First-principles data

* monoclinic hafnium oxide (P21/c), Lu_Hf–Ti_Hf pair, charge +2, spin 3/2, about C1 symmetry, nucleus: Hf with 7 O at 2.03 to 2.29 Å, 2.29 Å from the atom with the most spin: HSE06 hybrid DFT (remark: hardly checked against measurements for such a metal; the isotropic part lacks core polarization) principal ¹⁷⁷Hf hyperfine value (smallest in size) -10.1 MHz, principal ¹⁷⁷Hf hyperfine value (middle in size) -10.3 MHz, principal ¹⁷⁷Hf hyperfine value (largest in size) -10.6 MHz